When HfZr$_2$SnS$_8$ (C2/m) (-3% equibiaxial strain in (001)) is calculated with PBE, the lattice constant a is 12.38 Å, the lattice constant b is 7.187 Å, the lattice constant c is 7.414 Å, the density is 4.449 g/cm³, the mean distance to the nearest neighbour is 2.554 Å and the shortest distance from Sn to its first shell of neighbours is 2.600 Å.
We ran PBE on a sheet of BiSbI6 and found that its lattice constant a is 7.746 Å, its mean distance to the nearest neighbour is 3.068 Å, its height between the outermost atoms is 3.611 Å, its shortest distance from I to its first shell of neighbours is 3.061 Å and its longest distance from I to its first shell of neighbours is 3.118 Å.
We ran PBE on BeDy$_3$CrS$_7$ (P6$_3$) and found that its lattice constant a is 9.561 Å and its lattice constant c is 6.019 Å.
When Nd$_5$Fe$_6$Bi$_{18}$ (F$\bar{4}$3m) is calculated with PBE, the lattice constant a is 14.65 Å.
We ran PBEsol on Sc2In3AlN6 (Pmm2) (at 8 GPa) and found that its lattice constant a is 3.135 Å, its lattice constant b is 4.483 Å, its lattice constant c is 9.439 Å, its density is 6.826 g/cm³, its mean distance to the nearest neighbour is 2.174 Å and its shortest distance from Sc to its first shell of neighbours is 2.132 Å.
We ran r2SCAN on YScAlN3 (Imm2) (+2.4% uniaxial strain along [001]) and found that its lattice constant a is 3.147 Å, its lattice constant b is 4.618 Å, its lattice constant c is 9.728 Å, its density is 4.765 g/cm³, its mean distance to the nearest neighbour is 2.171 Å and its shortest distance from Y to its first shell of neighbours is 2.312 Å.
When ReMo3S8 (P-6m2) (-3.6% biaxial strain in the (0001) plane) is calculated with r2SCAN+D3(BJ), the lattice constant a is 3.065 Å, the lattice constant c is 24.97 Å, the density is 5.973 g/cm³, the mean distance to the nearest neighbour is 2.384 Å, the shortest distance from Re to its first shell of neighbours is 2.397 Å and the longest distance from Re to its first shell of neighbours is 2.397 Å.
We ran r2SCAN on PdNi$_3$GeSi$_3$ (Pm) (+2% equibiaxial strain in (100)) and found that its lattice constant a is 5.213 Å, its lattice constant b is 3.446 Å, its lattice constant c is 5.925 Å, its density is 6.855 g/cm³, its mean distance to the nearest neighbour is 2.320 Å and its shortest distance from Ge to its first shell of neighbours is 2.423 Å.